We ran GGA-PBEsol on 211 MAX phase AlCV₂ (under biaxial strain of +0.75% in the (10-10) plane) and found that its DOS within ~0.2 eV of EF is 0.563 states/eV per atom, its strain energy Es is 1.540 meV/atom and its average in-plane stress (σxx + σyy)/2 (tensile > 0) is 2.946 GPa.